DFT results

Compound  System  Functional  Remark  Result
Y_Zr–V_O complex at the 180° (010) domain wall in orthorhombic Pca2_1 ZrO₂  same sign of tetragonal distortion in both domains, no polar-layer offset, defect of charge +1 at fractional coordinates (0, 0, 0) and (-0.25, -0.25, -0.25) of the paraelectric parent, 3-coordinated oxygen site, wall area 54 Å² per defect  r2SCAN+rVV10  -  minimum Y bond length at the lowest-energy domain-wall site 2.20 Å; Y Bader charge at the energetically favoured wall site 2.24 e; minimum Y bond length in the lower-energy domain 2.12 Å; Y Bader charge in the more stable domain 2.22 e
Y_Hf–V_O complex at the 180° (010) domain wall in orthorhombic Pca2_1 HfO₂  same sign of tetragonal distortion in both domains, no polar-layer offset, defect of charge +1 at fractional coordinates (0, 0, 0) and (0.25, -0.25, -0.25) of the paraelectric parent, 3-coordinated oxygen site, wall area 53 Å² per defect  r2SCAN+rVV10  the defect changes its form as the wall passes  minimum Y bond length in the lower-energy domain 2.17 Å; Y Bader charge in the more stable domain 2.22 e
Y_Hf–V_O complex at the 180° (100) domain wall in orthorhombic Pca2_1 Hf₀.₅Zr₀.₅O₂  tetragonal pattern flipped across the wall, polar layers lined up, alternating cation planes stacked along c, complex in the +1 charge state occupying (0, 0, 0) and (0.25, -0.25, 0.25) of the nonpolar parent structure, 3-coordinated oxygen site, one complex every 51 Å² of wall  r2SCAN+rVV10  -  minimum Y bond length at the lowest-energy domain-wall site 2.14 Å; Y Bader charge at the energetically favoured wall site 2.23 e; minimum Y bond length in the lower-energy domain 2.11 Å; Y Bader charge in the more stable domain 2.22 e